DFT results

Crystal	Space group	Case	Theory	Remark	Result
HfTiP	P-62m, #189	-0.5% uniaxial strain along [11-20]	rMS-RPBEl	-	average volume per atom 16.0 A^3/atom
Sc5HfLi4	P4/mmm, #123	-	PET-OMat-S (machine-learned potential)	-	elastic modulus C44 30.36 GPa; Poisson's ratio νH in the Hill approximation 0.275; polycrystalline longitudinal sound velocity 4.344 km/s; vt (polycrystal) 2.418 km/s; Debye temperature from elastic constants 287.8 K
PdNi6Co3Sn2	P-3m1, #164	-	SevenNet-l3i5 (machine-learned potential)	without LO-TO splitting	highest phonon wavenumber at q = 0 (without LO–TO splitting) 230 cm^-1
Cu4BeZnGe2Se6Te2	Pm, #6	+1.6% biaxial strain in the (001) plane, other dimensions held	HSE06	-	theoretical Eg^dir 0.427 eV